Calculated properties

r²SCAN+rVV10 predicts that V_O near the nitrided SiO2/polar-face 4H-SiC interface (0.4 Å into the amorphous SiO2 from interface 1, the Si face, (0001), of 4H-SiC against nitrided SiO2, total charge 0, reaction: Si-Si + HCl → Si-Cl + H-Si) (remark: one path at one site in one model; may include a change elsewhere in the stack; not checked against measurements) has a forward barrier of 0.72 eV, a reverse barrier of 1.77 eV and a reaction energy (final less initial state) of -1.05 eV.
r²SCAN predicts that a Si dangling bond bonded back to two Si atoms and one O atom near the interface between SiO2 and Si(001), model 3 (0.7 Å into the Si from interface 2, total charge -1, reaction: Si-H + H in a bond of the channel → bare Si + H2) (remark: one path at one site in one model; the bonds that change differ from those named; more than one step, with one saddle converged; the same calculation in HSE06 missed its lab check) has a forward barrier of 1.00 eV.
HISS predicts that oxygen vacancy near the a-HfO2/a-SiO2 interface (model 2) (5.3 Å into the amorphous SiO2 from interface 1, total charge 0, reaction: Si-Si + a free H atom → Si• + H-Si, or a bridge of H) (remark: one path at one site in one model; not checked against measurements) has a forward barrier of 0.13 eV, a reverse barrier of 1.88 eV and a reaction energy (final less initial state) of -1.75 eV.
r²SCAN+rVV10 gives a Si dangling bond (backed by two Si and one O) near the interface of HfSiO4 on Si(001) (0.7 Å into the Si from interface 1, the upper (001) face of Si against HfSiO4, total charge 0, reaction: Si• + H2O → Si-OH + H) (remark: one path at one site in one model; the start was held apart, and is no minimum; the released atom ends up bonded, not free; more than one step, with one saddle converged; the path dips below its start; not checked against measurements) a forward barrier of 0.22 eV.
HISS gives an As3≡Ga• dangling bond near the Al2O3/In0.5Ga0.5As(110) interface (1.2 Å into the In0.5Ga0.5As from interface 1, the upper (110) face of In0.5Ga0.5As against Al2O3, total charge 0, reaction: Ga-H → bare Ga + H in a nearby bond) (remark: one path at one site in one model; the bonds that change differ from those named; an end point may not be fully relaxed; not checked against measurements) a forward barrier of 1.71 eV, a reverse barrier of 0.48 eV and a reaction energy (final less initial state) of 1.23 eV.
HISS gives an O vacancy near the interface of amorphous Al2O3 on amorphous SiO2 (2.6 Å into the amorphous Al2O3 from interface 1, total charge +2, reaction: H in the O vacancy + H on a nearby anion → the vacancy + H2) (remark: one path at one site in one model; the H2 is bound to the site; not checked against measurements) a forward barrier of 0.44 eV, a reverse barrier of 0.13 eV and a reaction energy (final less initial state) of 0.31 eV.
r²SCAN+rVV10 predicts that a Si dangling bond (backed by three Si) near the interface of HfO2 on Si(001) (0.6 Å into the Si from interface 1, the upper (001) face of Si against HfO2, total charge 0, reaction: Si-H + HF → Si-F + H2) (remark: one path at one site in one model; not checked against measurements) has a forward barrier of 1.18 eV, a reverse barrier of 1.58 eV and a reaction energy (final less initial state) of -0.40 eV.
r²SCAN predicts that a Si dangling bond (backed by two Si and one Ge) near the interface of HfO2/SiO2 on Si0.75Ge0.25(001) strained to Si (0.4 Å into the Si0.75Ge0.25 from interface 1, the upper (001) face of Si0.75Ge0.25 against SiO2, total charge 0, reaction: Si-H + HF → Si-F + H2) (remark: one path at one site in one model; not checked against measurements) has a forward barrier of 2.22 eV, a reverse barrier of 2.48 eV and a reaction energy (final less initial state) of -0.26 eV.
HISS predicts that a regular Si-Si bond near the interface of SiO2 on relaxed Si0.5Ge0.5(001) (0.7 Å into the Si0.5Ge0.5 from interface 2, total charge 0, reaction: Si-Si + HF → Si-F + H-Si) (remark: one path at one site in one model; not checked against measurements) has a forward barrier of 1.80 eV, a reverse barrier of 1.94 eV and a reaction energy (final less initial state) of -0.14 eV.